gaseous SeO2Cl2⁺, doublet, cation of: dichlorodioxoselenium by ωB97X-D3(BJ) => shortest Se–O bond length (central atom to ligand) 1.570 Å, maximum Se–O distance (central atom to ligand) 1.722 Å, centre-to-ligand Se–Cl distance 2.061 Å, Cl–Se–Cl interatomic angle 105 °, min ∠Cl-Se-O 105 °, widest angle at selenium between Se–Cl and Se–O bonds 117 °
SiF2I⁺ formation from gas-phase SiF2ClI (e⁻ + SiF2ClI → SiF2I⁺ + Cl + 2e⁻) by ωB97M-V//ωB97X-D3(BJ) (remark: not checked against measurements) => thermochemical threshold E_th(0 K) 12.89 eV
clean (0001) facet of Ru, reaction [C2H3O2]* + HfCp(OMe)3 → OMe* + [C2H3O2]Hf(C5H5)(OMe)2* (HfCp(OMe)3 = (cyclopentadienyl)trimethoxohafnium) at a full inhibitor layer of acetic acid (bound by AcOH → C2H3O2* + ½ H2; 7.6 per nm²), A = 1.57 nm² per cell by optB88-vdW//r2SCAN+rVV10 (remark: not checked against measurements; from a constrained structure, not a true saddle; its electronic state is in doubt) => E_TS relative to the separated reactants 4.30 eV, reaction barrier from the adsorbed state 4.99 eV
short-circuited Ru(0001)/Pca2_1-Hf0.5Zr0.5O2(001)/Ru(0001) heterostructure, ordered alloy, 8 cation layers thick, Ru (hcp) strained to the film's in-plane lattice, single-domain state, abrupt interfaces, polarization zero at cubic fluorite by RPBE on r2SCAN+rVV10 geometries (remark: the same calculation in HSE06 missed its lab check; the electrode is strained by up to 5.9%) => electron barrier height for polarization directed away from the interface 1.92 eV, E_C − E_F at the interface that the polarisation points towards 2.11 eV, Φ_p (P pointing away from the interface) 2.25 eV, hole Schottky barrier height with polarization pointing toward the interface 2.05 eV
IrAl in Pm-3m, N trapped at a vacancy of Al by RPBE on rescaled r2SCAN geometries (remark: not checked against measurements; the real crystal is probably full of vacancies, unlike this ideal one) => base-10 logarithm of the number of vacancies per host atom needed to bind half of the nitrogen atoms at 100 °C -1.6, base-10 logarithm of the number of vacancies per host atom needed to bind half of the nitrogen atoms at 400 °C -1.0, base-10 logarithm of the number of vacancies per host atom needed to bind half of the nitrogen atoms at 800 °C -0.7
indium gallium oxide (amorphous, 2 In per 1 Ga), O atom (bonded to 3 In; 2.85 Å from the defect) at an O vacancy (charge 0; the missing O was bonded to 1 In and 2 Ga; nearest metals Ga at 2.0 Å, In at 2.1 Å, Ga at 2.3 Å, In at 2.4 Å and In at 3.2 Å) by LAK on r2SCAN geometries (remark: such values missed their lab check; a learned potential made the glass) => ¹⁷O C_Q -2.01 MHz
amorphous Si3N4, surface groups: 4.3 NH2/nm² + 4.3 NH/nm², benzaldehyde adsorbed, A = 1.16 nm² per cell by r2SCAN+rVV10 (remark: not checked against measurements; one patch of a glass that a learned potential made; the slab has a lower form) => adsorption energy for molecular (undissociated) adsorption, negative if favourable -0.83 eV
gaseous CoCl2, name: cobalt dichloride by binary-encounter-Bethe (BEB) theory on Hartree-Fock orbitals with an ωB97M-V threshold (remark: not checked against measurements; Hartree-Fock's electronic state may differ from DFT's) => total electron impact ionisation cross-section at 100 eV 8.80 Å², total electron impact ionisation cross-section at 200 eV 7.13 Å², total electron impact ionisation cross-section at 500 eV 4.34 Å², total electron impact ionisation cross-section at 1000 eV 2.69 Å²
Si dangling bond (backed by one Ge, one O and one Si) with P in place of the Si near the interface of HfO2/SiO2 on Si0.75Ge0.25(001) strained to Si, 0.6 Å into the Si0.75Ge0.25 from interface 1, its upper (001) face against SiO2 by HISS (remark: one site in one model; shallow levels aren't counted) => thermodynamically stable charge state for all Fermi levels in the Si0.75Ge0.25 gap 0.00 e
isolated neutral Cd–Os atom pair, lowest-lying state found, measured from the free-atom dissociation limit by scalar-relativistic r2SCAN (remark: not checked against measurements; lacks spin-orbit coupling, which matters here) => interatomic potential at 1.1 Å 174.5 eV, interatomic potential at 1.2 Å 113.6 eV, interatomic potential at 1.3 Å 74.40 eV, interatomic potential at 1.4 Å 49.11 eV, interatomic potential at 1.5 Å 32.64 eV, interatomic potential at 1.6 Å 21.42 eV
PhNH2 on bare Rh(111), intact molecule, surface coverage 1.01 nm^-2 by r2SCAN+rVV10 => adsorption-induced deformation energy of the surface 0.32 eV, deformation energy of the adsorbate 1.42 eV, interaction term of the adsorption energy, with adsorbate and surface in their deformed geometries -5.06 eV, dispersion component of the adsorption energy from the nonlocal correlation functional -0.85 eV
gas-phase dissociative ionization e⁻ + Sn(O)Me → SnMe⁺ + O + 2 e⁻ by PBE0-D3(BJ)//ωB97X-D3(BJ) (remark: not checked against measurements) => thermochemical threshold E_th(0 K) 10.42 eV
O vacancy with added 2 H near the interface of amorphous SiO2 on amorphous InGaZnO4 (model 2), distance from interface 1 into the amorphous InGaZnO4: 0.5 Å by DFT-r2SCAN (remark: one site in one model; includes a wider rearrangement of the stack; a lower structure may be missing; the passivant doesn't stay bonded at the defect; binding against interstitial H probably comes from the glass's unlike sites, not an attraction; a nearby site is lower; a lower state of another sort isn't counted; an unsure charge correction; not checked against measurements) => binding energy, positive = bound, referenced to 2 separate H interstitial atoms 5.0 Å into the amorphous SiO2, at E_F = E_mid(a-InGaZnO4) 1.28 eV
wurtzite AlN co-doped with Sr (4.17% of cation sites) and Hf (4.17% of cation sites), σ = 0, single SQS configuration, Al44Sr2Hf2N48 by DFT-PBEsol (remark: not checked against measurements) => a-axis lattice constant 3.169 Å, unit-cell edge c 5.029 Å
atomic H adsorbed on Ge(111), with one H on each top Ge atom, coverage 0.80 per nm², reacted: H2 (with H from the surface, unbound) by rev-vdW-DF2//r2SCAN+rVV10 (remark: not checked against measurements; other products may be lower) => energy of reactive adsorption from the gas phase, negative for exothermic adsorption -1.72 eV
Si, Cr substitutional (Cr_Si), charge -1, spin 3/2, about C3v symmetry, nucleus: Si with 3 Si at 2.32 Å and 1 Cr at 2.43 Å, 2.43 Å from the atom with the most spin by r2SCAN on HSE06 geometries => N↑ − N↓ in the atom's Voronoi cell 0.009 electrons